Simulation summary

Calculations on In1 Sr4 Zn1 (P4/mmm) with r2SCAN yield an energy of formation of -0.3 eV/atom.
Calculations on Al1 Au2 Zn2 (Cmc2₁) with HSE06 (remark: doubtful: it includes the strain energy of another functional's geometry) yield an energy of formation of -0.3 eV/atom.
Calculations on Ca3 Cl6 Hg3 O6 Pb2 Sn1 (Cm) with SCAN (remark: doubtful: it includes the strain energy of another functional's geometry) yield an energy of formation of -1.7 eV/atom.
Calculations on ZrTiGe (P-62m) with OFR2 (remark: doubtful: it includes the strain energy of another functional's geometry) yield an energy of formation of -0.5 eV/atom.
With SevenNet-0 (machine-learned potential), we obtain for Co3 Ni3 W2 (R32) an energy of formation of -0.1 eV/atom.
With r2SCAN, we obtain for Al3 In1 Mo2 Sc1 (Fmm2) an energy of formation of -0.3 eV/atom.
With MACE-MPA-0 (machine-learned potential), we obtain for As2 Pd8 Pt1 (C2/m) an energy of formation of -0.2 eV/atom.
With r2SCAN, we obtain for Cd1 Mg2 Te5 Zn2 (I-4m2) an energy of formation of -0.7 eV/atom.
With PBEsol, we obtain for MgCdZn2Se3S (Cm) an energy of formation of -0.8 eV/atom.
Calculations on Cd1 Co6 Si3 Zn2 (Cmmm) with HSE06 yield an energy of formation of 0.0 eV/atom.
With r2SCAN, we obtain for CsRb2Au3As2 (R-3m) an energy of formation of -0.6 eV/atom.
With HSE06, we obtain for C2 Ge2 Si1 Sn3 (Pm) (remark: doubtful: it includes the strain energy of another functional's geometry) an energy of formation of 0.7 eV/atom.
Calculations on Ce1 Ir1 Sb1 (Pnma) with PET-OMat-S (machine-learned potential) yield an energy of formation of -0.9 eV/atom.
With r²SCAN+SOC, we obtain for Au2 Rh1 Sc1 (I4/mmm) (remark: doubtful: it includes the strain energy of another functional's geometry) an energy of formation of -0.7 eV/atom.
With r²SCAN+SOC, we obtain for C2 Ga1 Sb1 Sc4 (P-6m2) (remark: doubtful: it includes the strain energy of another functional's geometry) an energy of formation of -0.8 eV/atom.
Calculations on Mg2Au3Ag4 (C2/m) with LDA yield an energy of formation of -0.3 eV/atom.
Calculations on Au2 Co1 La5 (Pbam) with rMS-RPBEl (remark: doubtful: it includes the strain energy of another functional's geometry) yield an energy of formation of -0.5 eV/atom.
With r2SCAN, we obtain for F5 H3 Ti4 (P-43m) (remark: doubtful: it includes the strain energy of another functional's geometry) an energy of formation of -1.8 eV/atom.
Calculations on ordered Hf₀.₅Zr₀.₅N (P-6m2) with HSE06 (remark: doubtful: it includes the strain energy of another functional's geometry) yield an energy of formation of -1.8 eV/atom.
Calculations on As4 Ba2 Mg2 Sr1 (C2/m) with vdW-DF3-opt2 (remark: doubtful: it includes the strain energy of another functional's geometry) yield an energy of formation of -1.1 eV/atom.
Calculations on Cl4 Cs2 Cu1 I2 Mn1 (Fmmm) with r2SCAN yield an energy of formation of -1.5 eV/atom.
With PBEsol, we obtain for Ag1 Cu2 Y3 (P4/mmm) an energy of formation of -0.3 eV/atom.
Calculations on Au1 Cu2 Pd2 (Cmcm) with HSE06 yield an energy of formation of -0.2 eV/atom.
Calculations on Cd1 S2 Se2 Zn3 (Amm2) with PET-OMat-S (machine-learned potential) yield an energy of formation of -0.7 eV/atom.
With HSE06, we obtain for ordered Mg₀.₂Cd₀.₈Se (Cm) an energy of formation of -0.9 eV/atom.
With r²SCAN+D3(BJ), we obtain for Cl2 Hf1 Te2 (C2/m) an energy of formation of -1.3 eV/atom.
Calculations on F6 Fr1 Ru1 (R-3m) with r2SCAN yield an energy of formation of -2.4 eV/atom.
Calculations on LiScPdGe (F-43m) with HSE06 (remark: doubtful: it includes the strain energy of another functional's geometry) yield an energy of formation of -0.9 eV/atom.
Calculations on Cs1 Rb1 Sb1 Tl1 (Imm2) with HSE06 yield an energy of formation of -0.4 eV/atom.
With BLYP+D3(BJ), we obtain for Ba1 O6 Se1 Sr1 Zn1 (F-43m) an energy of formation of -1.9 eV/atom.
With PBEsol, we obtain for Al1 C3 Ta2 Ti2 (P3m1) an energy of formation of -0.8 eV/atom.
Calculations on C1 S3 Sc4 (I4/mmm) with BEEF-vdW yield an energy of formation of -1.6 eV/atom.